Simulation summary

We ran r²SCAN on Bi-doped Σ13 (431)[-111] symmetric tilt grain boundary in bcc Mo (one segregated atom for every 1.01 nm² of boundary) (remark: not checked against measurements) and found that its FS segregation energy with the solute in its most stable site on either fracture surface, substitutional site in bulk Mo as zero (negative = bound) is -4.67 eV.